Task: estimate the DFT (r2SCAN) result for amorphous Zr55Al45 oxynitride with 10% N (remark: a learned potential made the glass).
Answer: DC dielectric constant 18.849

Q: What does r²SCAN+rVV10 give for non-crystalline (TiO2)0.773(La2O3)0.227 (remark: a learned potential made the glass)?
A: The specific mass is 4.98 g/cm^3.